[r2SCAN+rVV10] (010)-oriented β-Ga2O3 with a hydroxylated surface, 5.8 terminal and 5.8 bridge-bonded OH per nm², reaction O-H* + SnCl4 → O-SnCl3* + HCl (first ligand exchange), 1.37 nm² cell (remark: this method missed its lab check on barriers; the path ends above the lowest product, and the step's own rise may be far lower): overall activation energy, largest rise from any state to a later one, with desorption included = 1.44 eV
[rev-vdW-DF2//r2SCAN+rVV10] Si(100)-(2×1), with one H on each dimer atom, reaction Si-H* + AlH3(NMe3) → Si-AlH2(NMe3)* + H2 (ligand exchange on a hydrogen-ended surface), 1.18 nm² cell (remark: not checked against measurements; includes a rearrangement after desorption): overall activation energy (maximum energy increase from any state to any later state, including desorption) = 1.13 eV
[BEEF-vdW on rescaled rev-vdW-DF2 geometries] outward H diffusion at the Ni-terminated (100) facet of δ-Ni2Si, axes b < a < c, the most weakly bound atom of an adsorbed layer of 9.6 H atoms/nm² (5 per cell), with the others left on the surface, from its most stable site up to 2.15 Å deep to that on the surface (remark: not checked against measurements): energy barrier for the entire pathway, neglecting zero-point vibrational energy = 0.32 eV
[RPBE on rescaled rev-vdW-DF2 geometries] inward diffusion of H at the Si-terminated PtSi(011) surface, axes b < a < c, the most weakly bound atom of an adsorbed layer of 10.1 H atoms/nm² (8 per cell), with the others left on the surface, from its most stable site up to 2.37 Å deep to that 2.37 to 4.73 Å deep (remark: not checked against measurements): energy barrier for the entire pathway, neglecting zero-point vibrational energy = 0.39 eV